Task: estimate the r²SCANh result for LaS2 [P21/c] (on the lattice of LaSe2).
Answer: calculated band-gap energy 1.69 eV

Task: estimate the DFT-HSE06 result for rhombohedral LiCl₃ [R3̄m].
Answer: calculated band-gap energy 3.38 eV

Q: What does HSE12s give for trigonal In₅AlN₃P₃ [P3m1]?
A: The calculated band-gap energy is 0.00 eV.

Q: What does optB86b-vdW+SOC give for L12 PtNi₃ [Pm3̄m]?
A: The calculated band-gap energy is 0.00 eV.

Task: estimate the v2-sregTM result for rhombohedral SrMg₂Cu [R3m] (keeping the SrMg₂Pt lattice).
Answer: calculated band-gap energy 0.00 eV

Q: What does DFT-PBEsol give for orthorhombic Ag₃Sn ([010] axis strained uniaxially by +0.75%)?
A: The calculated band-gap energy is 0.00 eV.
Experiment gives unstrained Ag3Sn (Pmmn) a band gap of 0 eV (a metal, no gap).

Task: estimate the LDA (VWN) result for SrGeS2 [R-3m].
Answer: calculated band-gap energy 1.56 eV

Q: What does DFT-HSE06 give for orthorhombic YZn [Cmcm] (keeping the YAl lattice) (remark: doubtful: it relaxed to a cell whose proportions differ from the given one's by over 8%)?
A: The calculated band-gap energy is 0.00 eV.
As measured, unstrained YZn (Pm-3m) has a band gap of 0 eV (a metal, no gap).

Task: estimate the revM11 result for orthorhombic MgZnTh₂N₄ [Pmm2].
Answer: calculated band-gap energy 6.30 eV

Q: What does ωB97X give for orthorhombic GaAl₂As₂Sb [Imm2] ((010) plane strained biaxially by +3.6%)?
A: The calculated band-gap energy is 5.29 eV.

Q: What does r²SCAN0 give for GaAl2B2Sb5 [R3m] (-1.5% uniaxial strain along [0001])?
A: The calculated band-gap energy is 0.98 eV.

Q: What does DFT-r2SCAN give for orthorhombic AlGaN₂ [Pmc2₁]?
A: The calculated band-gap energy is 3.56 eV.